{"formula": "HfMoC2O8", "sg": "I-4m2", "case": "at 1.5 GPa", "xc": "GGA-PBEsol", "mean density of states in a window of roughly ±0.4 eV centred on E_F [states/eV per atom]": 0.277}
{"formula": "Ag4AuPdSn2", "sg": "Pm", "xc": "GGA-PBEsol", "heat of formation [eV atom⁻¹]": -0.1}